formula & system & functional & remark & energy change from the stoichiometric interface, relative to H$_2$ at 0 K, uncorrected [eV per H added] \\
\hline
shorted FeCAP made of (001)-oriented Pca21 ZrO$_2$ and Mo(110) electrodes & 8 cation planes thick, bcc Mo strained to fit the film, abrupt single-domain model, polarization counted from cubic fluorite, with 1/2 H added for each outermost cation at its top interface, polarized away from the top interface & RPBE on r²SCAN+rVV10 geometries & not checked against measurements; includes any change in the interface's reconstruction & -0.18 \\